{"compound": "K2Sn(NH2)6", "space_group": "R-3", "system": "interstitial H", "method": "r2SCAN with HSE06 band edges", "number of unpaired spins in charge state +1": 0.00, "number of unpaired spins in charge state 0": 1}
{"compound": "TlRe3Se4Cl2", "space_group": "P-1, No. 2", "system": "point defect V(Se), 2i Wyckoff site with reduced coordinates (0.46, 0.86, 0.9)", "method": "r2SCAN+rVV10 with HSE06 band edges", "number of unpaired spins in charge state +1": 1, "number of unpaired spins in charge state 0": 0.00}
{"compound": "γ-MnP4", "system": "point defect S(P), Wyckoff position 4a (0.2, 0.25, 0.44)", "method": "r2SCAN with HSE06 band edges", "remark": "further charges may be stable", "number of unpaired spins in charge state +1": 0.00, "number of unpaired spins in charge state 0": 1}
{"compound": "RbTi2Br9", "space_group": "P2/c, No. 13", "system": "point defect Sr(Rb)", "method": "r2SCAN+rVV10 with HSE06 band edges", "remark": "further charges may be stable", "number of unpaired spins in charge state +1": 0.00, "number of unpaired spins in charge state 0": 1}
{"compound": "Ca5MgTe6", "space_group": "C2/m, No. 12", "system": "point defect N(Te), 4i Wyckoff site with reduced coordinates (0.26, 0, 0.74)", "method": "r2SCAN+rVV10 with HSE06 band edges", "number of unpaired spins in charge state +2": 1, "number of unpaired spins in charge state +1": 0.00, "number of unpaired spins in charge state -1": 0.00}
{"compound": "BaNiO2", "space_group": "Cmcm, No. 63", "system": "point defect C(O)", "method": "r2SCAN with HSE06 band edges", "remark": "further charges may be stable", "number of unpaired spins in charge state 0": 0.00, "number of unpaired spins in charge state -1": 1}
{"compound": "Sr3WO6", "space_group": "R-3, No. 148", "system": "point defect La(Sr)", "method": "r2SCAN with HSE06 band edges", "remark": "further charges may be stable", "number of unpaired spins in charge state +1": 0.00, "number of unpaired spins in charge state 0": 1}
{"compound": "BaMg3(CO3)4", "space_group": "R32, No. 155", "system": "point defect Ni(Mg)", "method": "r2SCAN with HSE06 band edges", "remark": "further charges may be stable", "number of unpaired spins in charge state 0": 2, "number of unpaired spins in charge state -1": 1}